Simulation summary

| compound | symmetry | case | theory | result |
|---|---|---|---|---|
| InSnI3 | C2/m | (110) surface, 4.3 Å film | DFT-HSE06 | computed bandgap energy 3.2 eV |
| CoAl3(0001) | P63/mmc | 11.2-Å-thick slab | DFT-PBEsol | density of states N(E) averaged over approximately EF ± 0.2 eV 0.593 states/eV per atom |
| CrFeSb4 | P2/m | - | r²SCAN+rVV10 | density of states N(E) averaged over approximately EF ± 0.2 eV 0.416 states/eV per atom; electron spin polarization in an energy window around EF -50.73 %; largest local spin magnetic moment μ_spin 3.354 μB |
| YSc2AlO6 | R3 | Sn substituting for Al, 1 in 4 | r²SCAN0 | computed largest Eg near the Fermi energy 3.751 eV; computed HOMO-LUMO gap 2.423 eV; total magnetization of the cell 1 μB; largest local spin magnetic moment μ_spin 0.231 μB |